DFT results

Q: What does r²SCAN+D3(BJ)-ATM give for alpha-NbO2 (space group I41/a) (+3.6% shear strain between [001] and [110])?
A: The strain-induced change in total energy is 4.334 meV atom⁻¹ and the τ is 3.305 GPa.

Q: What does SevenNet-0 (machine-learned potential) give for Al2N5Sc2Y (space group R3m) (-3% biaxial strain in the (0001) plane)?
A: The strain-induced change in total energy is 28.43 meV atom⁻¹ and the mean in-plane stress σ∥ (positive = tensile) is -14.39 GPa.

Q: What does SevenNet-0 (machine-learned potential) give for P3SSc4 (space group Cmmm) (-0.8% biaxial strain in the (100) plane)?
A: The strain-induced change in total energy is 1.159 meV atom⁻¹ and the mean in-plane stress σ∥ (positive = tensile) is -1.256 GPa.

Q: What does r²SCAN give for LiO6Ti2Y (space group R3) (+1% uniaxial strain along [11-20])?
A: The strain-induced change in total energy is 0.581 meV atom⁻¹ and the uniaxial stress (tension positive) is 1.628 GPa.

Task: estimate the PET-MAD-S 1.6 (machine-learned potential) result for Ba2CdS3 (space group Pnma) (+1.8% shear strain between [100] and [001]).
Answer: strain-induced change in total energy 0.725 meV atom⁻¹ and τ 0.450 GPa

Task: estimate the r²SCAN+D3(BJ) result for C6H2Ga2Cl2O4 (space group P-1) (+1.6% uniaxial strain along [100]).
Answer: strain-induced change in total energy 0.011 meV atom⁻¹ and uniaxial stress (tension positive) 0.029 GPa

Task: estimate the PET-OMat-S (machine-learned potential) result for Ba3FeO9Sn2 (space group P-3m1) (+0.8% uniaxial strain along [11-20]).
Answer: strain-induced change in total energy 0.505 meV atom⁻¹ and uniaxial stress (tension positive) 1.426 GPa

Q: What does MACE-MPA-0 (machine-learned potential) give for defect chalcopyrite manganese selenogallate (+1% uniaxial strain along [001])?
A: The strain-induced change in total energy is 0.264 meV atom⁻¹ and the uniaxial stress (tension positive) is 0.336 GPa.

Task: estimate the SevenNet-0 (machine-learned potential) result for Ag2BaMnS4 (space group I222) (+1.5% shear strain between [001] and [100]) (remark: doubtful: it relaxed to a cell whose proportions differ from the given one's by over 8%).
Answer: strain-induced change in total energy 0.158 meV atom⁻¹ and τ 0.146 GPa

Task: estimate the EAM (force field) result for C15 ZrCo2 (space group Fd-3m) (+1.5% biaxial strain in the (001) plane).
Answer: strain-induced change in total energy 3.909 meV atom⁻¹ and mean in-plane stress σ∥ (positive = tensile) 2.945 GPa

Task: estimate the PET-MAD-S 1.6 (machine-learned potential) result for GePbSi (space group P-3m1) (-2.4% biaxial strain in the (0001) plane).
Answer: strain-induced change in total energy 9.967 meV atom⁻¹ and mean in-plane stress σ∥ (positive = tensile) -2.536 GPa

Q: What does WC give for anatase titanium(IV) oxide (-3% biaxial strain in the (001) plane, other dimensions held)?
A: The strain-induced change in total energy is 37.55 meV atom⁻¹ and the mean in-plane stress σ∥ (positive = tensile) is -18.26 GPa.

Task: estimate the HSE06 result for TlFeSe2 (space group C2/m) (-3% uniaxial strain along [010]) (remark: not the ground state; doubtful).
Answer: strain-induced change in total energy 5.806 meV atom⁻¹ and uniaxial stress (tension positive) -2.361 GPa

Task: estimate the r²SCAN+D3(BJ) result for C6H18AlCl3N2 (space group Pnma) (-1% uniaxial strain along [100]).
Answer: strain-induced change in total energy 0.001 meV atom⁻¹ and uniaxial stress (tension positive) -0.058 GPa

Task: estimate the PET-OMat-S (machine-learned potential) result for Zr6In2N (space group P4/mmm) (-0.5% uniaxial strain along [110]).
Answer: strain-induced change in total energy 0.172 meV atom⁻¹ and uniaxial stress (tension positive) -0.584 GPa

Task: estimate the SevenNet-l3i5 (machine-learned potential) result for Co5Pd (space group P4/mmm) (+1.5% biaxial strain in the (110) plane).
Answer: strain-induced change in total energy 2.765 meV atom⁻¹ and mean in-plane stress σ∥ (positive = tensile) 2.451 GPa

Task: estimate the GGA-PBEsol result for Na6Si2O7 (hexasodium disilicate) (space group P2/c) (+1% biaxial strain in the (001) plane).
Answer: strain-induced change in total energy 0.414 meV atom⁻¹ and mean in-plane stress σ∥ (positive = tensile) 0.540 GPa

Q: What does r²SCAN give for ordered Ag2Si0.5Ge0.5S3 (space group P1) (+2% uniaxial strain along [100], other dimensions held)?
A: The strain-induced change in total energy is 2.100 meV atom⁻¹ and the uniaxial stress (tension positive) is 1.646 GPa.

Q: What does PET-MAD-S 1.6 (machine-learned potential) give for AgLaO8SSe (space group P3m1) (-2.4% biaxial strain in the (0001) plane)?
A: The strain-induced change in total energy is 6.601 meV atom⁻¹ and the mean in-plane stress σ∥ (positive = tensile) is -2.969 GPa.

Q: What does r²SCAN give for Cl6Cu2InTl (space group R-3) (-0.75% uniaxial strain along [11-20])?
A: The strain-induced change in total energy is 0.054 meV atom⁻¹ and the uniaxial stress (tension positive) is -0.078 GPa.

Task: estimate the N12 result for ordered Cu2CdGeSe0.5S0.5Te3 (space group Cm) (+1.5% biaxial strain in the (001) plane).
Answer: strain-induced change in total energy 3.003 meV atom⁻¹ and mean in-plane stress σ∥ (positive = tensile) 1.356 GPa

Task: estimate the SevenNet-0+D3(BJ) (machine-learned potential) result for ordered Sn0.5Ge0.5S0.5Se1.5 (space group P3m1) (+0.8% biaxial strain in the (0001) plane).
Answer: strain-induced change in total energy 1.086 meV atom⁻¹ and mean in-plane stress σ∥ (positive = tensile) 0.896 GPa

Task: estimate the rev-vdW-DF2 result for ZrTe5 (zirconium pentatelluride) (space group Cmcm) (-2% biaxial strain in the (001) plane).
Answer: strain-induced change in total energy 4.666 meV atom⁻¹ and mean in-plane stress σ∥ (positive = tensile) -1.100 GPa

Task: estimate the MACE-MPA-0 (machine-learned potential) result for monoclinic Ba2BiO6Ta (+1.5% biaxial strain in the (010) plane).
Answer: strain-induced change in total energy 4.994 meV atom⁻¹ and mean in-plane stress σ∥ (positive = tensile) 3.198 GPa